Computed values

Within DFT (r2SCAN), orthorhombic intermetallic Ca₂YIn₂ [#62] is found to have a states at the Fermi level per eV per atom of its element (Ca 3d) of 0.40, a states at the Fermi level per eV per atom of its element (Y 4d) of 0.76, a states at the Fermi level per eV per atom of its element (In 5s) of 0.015 and a states at the Fermi level per eV per atom of its element (In 5p) of 0.48.

Within DFT (r2SCAN), monoclinic intermetallic Ni₂Al [#12] is found to have a width of hyperbolic range of 0.00 eV and a mean interband ε2 from 800 to 2500 nm of 37.